Calculated properties

Crystal; System; Theory; Remark; Result
gaseous POBr3; name: tribromooxophosphorus; ωB97X-D3(BJ); -; "E_ZPE 0.228 eV; lowest harmonic vibrational frequency 118 cm⁻¹; highest harmonic frequency 1339 cm⁻¹"
reaction (EtCp)* → cyclo[C(CHCH3)CHCHCHCH]* + H* on Al-terminated RuAl(100); -; harmonic transition-state theory on optB88-vdW//rev-vdW-DF2; the same calculation in rev-vdW-DF2 missed its lab check on barriers; "log10 of the rate constant of the forward reaction in s⁻¹ at 200 °C 2.5; log10 of the rate constant of the forward reaction in s⁻¹ at 300 °C 4.2; log10 of the rate constant of the forward reaction in s⁻¹ at 400 °C 5.4; log₁₀(k_−1/s⁻¹), reverse step, per site with θ = 1 for each reacting adsorbate, T = 300 °C 0.8"
dissociation of C6H5O2⁻ into H⁺ and C6H4O2²⁻ in water; ligand, in any protonation state: catecholate; ωB97M-V/C-PCM//B3LYP-D4 with no outer waters and a literature proton hydration energy; the same calculation in ωB97M-V/SMD missed its lab check; dissociation constant (pKa, 25 °C) 28.1
MnCl2(10-14) slab; reaction Mn(TMEDA)* + 2 Cl* → Mn vacancy + MnCl2(TMEDA)(g) (TMEDA = tetramethylethylenediamine) at a top Mn atom (originally bonded to 5 Cl), 1.58 nm² cell; r2SCAN+rVV10; not checked against measurements; energy to desorb the etch product 2.36 eV
the gas-phase ion-pair formation e⁻ + SiHClBr2 → SiHBr2⁺ + Cl⁻ + e⁻; -; ωB97M-V//ωB97X-D3(BJ); not checked against measurements; thermochemical reaction threshold ΔE(0 K) 8.64 eV
layered hexagonal (held flat) AlN with Lu on 41.7% of the cation sites; stress-free, one quasi-random Al28Lu20N48 cell; HSE06 on r2SCAN+rVV10 geometries; not checked against measurements; ΔE vs. wurtzite (B4) 129.6 meV per formula unit
neutral Ge–Si bond hydrolysis in GeH(GeH3)(SiH3)–SiH3 (SiGe cluster model) in water; 3 further explicit waters, in pure water, direct path with no adduct; LC-ωPBE-D3(BJ)/SMD//B3LYP-D4; "this method missed its lab check; ωB97M-V's barriers for Ge and SiGe are far above those from measured etch rates"; "Gibbs free energy of activation ΔG‡ at 25 °C for the greatest climb from the reactants or any previously reached minimum 209.2 kJ mol⁻¹; decadic logarithm of the Eyring–Polanyi rate per bond in s⁻¹ at 25 °C in neat water -23.9"
OH-terminated amorphous HfO2 (6.7 OH nm⁻²); inhibitor layer of 1,2,4-triazole (bound by triazole + OH* → C2H2N3* + H2O), 1.19 nm² cell, 0.8 molecules per nm²; r2SCAN+rVV10; one patch of a glass that a learned potential made; "highest occupied state of the slab referenced to the vacuum level -6.25 eV; E_CBM − E_vac of the slab -1.99 eV"
the reaction CH3OH* → CH3O* + H* on Ni/Si-terminated NiSi(010) (axes b < a < c); -; rev-vdW-DF2; -; "O-H separation at the saddle point for the dissociating bond 1.26 angstrom; absolute value of the transition-state imaginary frequency, frozen slab 1163 cm⁻¹; net charge on the adsorbate at the saddle point (Bader partitioning) -0.50 e; ZPVE correction to the forward barrier height -0.16 eV"
excess Sb atom in non-crystalline Si2N2O; charge +2, Fermi level at mid-gap, mean over cells' lowest sites; r2SCAN+rVV10 on r2SCAN geometries; "not checked against measurements; a learned potential made the glass; the guest binds to a flaw of the glass in some cells"; "solution energy relative to bulk Sb 3.83 eV; dissolution energy with respect to a free Sb atom 1.04 eV"
gas-phase reaction SiCl3(CH2CH2CH3) + SiH(OSiH3)3 → SiHCl2(CH2CH2CH3) + SiCl(OSiH3)3; "second reactant: a molecular model of a hydride; surface modeled: silica"; ωB97X-D3(BJ); -; "activation entropy at 298 K and 1 bar relative to the separated reactants on the singlet surface -210.0 J/(mol K); ZPE contribution to ΔH‡ relative to the separated reactants on the singlet surface 4.7 kJ mol⁻¹"
alpha-GaN; (V_Ga–F_N) defect complex, charge -1, Cs symmetry, atom: the defect's F, with 3 Ga as neighbours; HSE06 at r2SCAN's lattice; -; Einstein wavenumber ν̃_E in the stiffest direction with the remaining atoms held fixed (supercell of 72 sites, one k-point) 298 cm⁻¹
amorphous InGaZnO4 with a surface OH concentration of 6.9 per nm²; "reaction O-H* + O-AlMe2* → (O)2AlMe* + CH4 (later ligand exchange; following O-H* + AlMe3 → O-AlMe2* + CH4; the grafted Al is bonded to one O and one OH of the surface), 1.16 nm² cell"; HSE06-D3(BJ)//r2SCAN+rVV10; "r2SCAN+rVV10 missed its lab check on barriers; one patch of a glass that a learned potential made"; "activation energy E_a 1.06 eV; reverse reaction barrier relative to the adsorbed product state 1.67 eV"
gas-phase dissociative electron attachment e⁻ + AlCl(SMe) → Al(SMe)⁻ + Cl; -; PBE0-D3(BJ)//ωB97X-D3(BJ); not checked against measurements; thermochemical reaction threshold ΔE(0 K) 2.97 eV
amorphous phase of Ta3N5; reaction Ta-N + H2O → Ta-OH + H-N of one molecule with one Ta-N bond, at one 2.17 Å bond picked as typical, with the attacked Ta bonded to 7 N, and the leaving N to 3 Ta at angles of 98° and 100° to the bond; r2SCAN+rVV10; "this method missed its lab check on reaction energies; a learned potential made the glass; other bonds change too; the search is unsure in glasses with a metal; the molecule falls apart with no barrier; the attacked bond doesn't fully break"; overall reaction energy from the free gas molecule and guest-free glass to the product (negative if downhill) -1.15 eV
aqueous conversion of [Co(C6H5O2)(H2O)4]⁺ (octahedral, quartet, ligand bound by 1 phenolic O and 1 phenolic OH, protonated at coordinated phenolic O) to [Co(C6H5O2)(H2O)3]⁺ (trigonal bipyramidal, quartet, ligand bound by 1 phenolic O and 1 phenolic OH, protonated at coordinated phenolic O); "balanced by liquid water; ligand, in any protonation state: catecholate"; LC-ωPBE-D3(BJ)/SMD//B3LYP-D4 with no outer waters; not checked against measurements; ΔG°(25 °C) 1.3 kJ mol⁻¹